DFT results

With PBE0-D3(BJ), we obtain for gaseous MoO2(OH)2 a shortest Mo-O distance, centre to ligand of 1.673 Å, a longest Mo-O bond length, centre to ligand of 1.873 Å, an IAO net atomic charge on the central molybdenum atom of 1.84 e and a QTAIM charge on the central Mo of 2.72 e.
With r2SCAN, we obtain for Ru on Cu's site in Cu (Fm-3m) (remark: not checked against measurements) an E_sol(Ru) vs. bulk Ru of 1.04 eV.
Calculations on the Ru-doped Σ13 (510)[001] symmetric tilt grain boundary of bcc Mo (substituting for Mo, 3.95 solute atoms per nm²) with r²SCAN + Landauer transport (remark: this method missed its lab check on pure metals' clean boundaries; may not be converged) yield a ΔRA relative to the clean boundary of 0.093 fΩ m², a specific resistance of 0.682 fΩ m², a mean reflection coefficient for electrons of 45.7 % and a conductance per area from the Landauer formula of 0.6707 ×10¹⁵ S/m².
With r²SCAN+rVV10, we obtain for the reaction Ru(cymene)(chd) → RuC16H20* + H* + H* (in which further bonds part too; Ru(cymene)(chd) = (1,3-cyclohexadiene)(p-cymene)ruthenium) on clean W(110) (1.13 nm² cell) (remark: not checked against measurements; other bonds change too) a reaction energy before product desorption, relative to the separated reactants, with the surface annealed of -7.26 eV.
Calculations on a defect pair of a niobium dopant on a hafnium site and an oxygen vacancy in m-hafnium dioxide (on the O site with 3 Hf neighbours at a mean 2.08 Å, net spin 0 μB at charge +3 and 1 μB at charge +2) with r2SCAN (remark: the pair isn't bound at some charges; such barriers missed their lab check, and real ones can be far lower) yield a Marcus-theory energy barrier to electron capture, initial charge +3 of 0.38 eV.
Calculations on the etch step (*Si)SiH2(OH) + H(g) → *Si• + SiH3(OH)(g) (H• breaking the last Si-Si back bond) on H-terminated Si(111) (one H per surface Si atom) (1.15 nm² cell) with RPBE//r²SCAN+rVV10 (remark: not checked against measurements) yield an E_rxn (non-interacting products minus non-interacting reactants) of -1.32 eV.
Calculations on the reaction SiMe3Cl → SiMe3* + Cl* (dissociative adsorption) on bare (0001) surface of α-Al2O3 (1.37 nm² cell) with RPBE//r²SCAN+rVV10 (remark: r2SCAN+rVV10 missed its lab check on barriers) yield a barrier height referenced to the adsorbed state of 1.43 eV, a transition state energy with respect to the isolated reactants of 1.21 eV and a reverse barrier of 1.43 eV.
With transition-state theory on r²SCAN-D4//PBE0-D3(BJ), we obtain for the gas-phase reaction TeHMe → Te + CH4 (remark: not checked against measurements; the products need a change of spin) a log10 of the HPL rate constant k∞ in s⁻¹ at 200 °C of -5.0, a log10 of the HPL rate constant k∞ in s⁻¹ at 300 °C of -1.8 and a log10 of the HPL rate constant k∞ in s⁻¹ at 400 °C of 0.4.